{"compound": "AsGeSe", "space_group": "C2/m", "system": "N_Se", "method": "r²SCAN+rVV10 with HSE06 band edges", "ε(0/-) − Ev [eV]": 0.21, "Ec − ε(0/-) [eV]": 0.88}
{"compound": "Ca3BN3", "space_group": "P4/mmm", "system": "Fe on Ca's site, site 1a at 0 0 0", "method": "r²SCAN with HSE06 band edges", "ε(+/0) − Ev [eV]": 0.81, "Ec − ε(+/0) [eV]": 0.52}